First-principles data

* monoclinic Ag2ZnSnSTe3 (space group Cm): DFT-PBEsol G_Hill 15.25 GPa, Hill Young's modulus E_H 41.54 GPa, ν_H 0.362, longitudinal sound speed in the polycrystalline material 3.460 km s⁻¹, transverse sound velocity v_t of the polycrystalline aggregate 1.608 km s⁻¹, Debye temperature derived from elastic moduli 176.1 K
* orthorhombic CdSr2PtO5 (space group Immm): DFT (LDA) theoretical energy band gap 0.0 eV
* C10H5ClF2As2OS (space group P-1): HSE06+D3(BJ) theoretical minimum direct band gap 2.712 eV
* tetragonal Ba2AgCd4Al3 (space group P-4m2), in the Ba2AgIn4Al3 lattice: DFT (r2SCAN) mean NN distance 2.989 Å, average distance from the Cd site to its first coordination shell 2.827 Å
* trigonal LaAlWO6 (space group P312): GW (G0W0 from r2SCAN) theoretical energy band gap 4.9 eV
* VSe (space group Cmcm): WC magnetization M 0.0 μB/atom
* monoclinic Sn2S2SeTe (space group Cm): rev-vdW-DF2 E_form -0.3 eV/atom
* Pb4BiSbBr2 (space group P2/m): vdW-DF2 cell volume per atom 38 Å³/atom